Calculated properties

With RPBE + transition-state theory with r2SCAN vibrations, we obtain for the Si vacancy on Si/W-terminated C11b WSi2(110) (ideal cut) (remark: the same calculation in r2SCAN missed its lab check on pure metals' adatoms; this ideal face wouldn't be stable in equilibrium) a log10 of the [-110]-direction defect diffusion coefficient in cm²/s at 300 °C of -7.5.
With HSE06 hybrid DFT, we obtain for the H–B complex (H_i–B_In) in cubic InP (space group F-43m) (charge 0, spin 1/2, about C3v symmetry, nucleus: B with 1 H at 1.27 Å and 3 P at 2.04 Å, part of the defect, 3.21 Å from the atom with the most spin) (remark: this charge is never the stable one; in a test radical the isotropic part was over 25% off the all-electron value) a smallest-magnitude principal value of the ¹¹B hyperfine tensor of 88.4 MHz, a middle ¹¹B hyperfine tensor eigenvalue (ordered by magnitude) of 88.4 MHz, a largest-magnitude principal value of A(¹¹B) of 131 MHz and a part of the ¹¹B hyperfine constant a_iso due to core-electron spin polarization of -16.2 MHz.
With r2SCAN meta-GGA, we obtain for an O atom (bonded to 1 Ga and 3 Zn; 3.67 Å from the defect) at an O vacancy (charge 0; the missing O was bonded to 1 Ga and 2 Zn; nearest metals Ga at 1.5 Å, Zn at 1.5 Å, Zn at 1.8 Å, Ga at 3.1 Å and Zn at 3.2 Å) in amorphous gallium zinc oxide with an atomic Ga:Zn ratio of 1:5 (remark: such values missed their lab check; a learned potential made the glass; the sign means little, as η is near 1) a ¹⁷O quadrupolar coupling constant C_Q of 2.75 MHz and an asymmetry parameter of the nuclear quadrupole interaction of 0.90.
With HSE06 hybrid DFT, we obtain for Sn on Hf's site next to Sn on Hf's site in monoclinic HfO2 (space group P21/c) (charge +1, spin 1/2, about C1 symmetry, nucleus: O with 2 Sn at 2.05 to 2.10 Å and 1 Hf at 2.10 Å, 2.7 Å from the atom with the most spin) (remark: the sign means little, as η is near 1) a ¹⁷O CQ of 3.55 MHz and a nuclear quadrupole coupling asymmetry η of 0.91.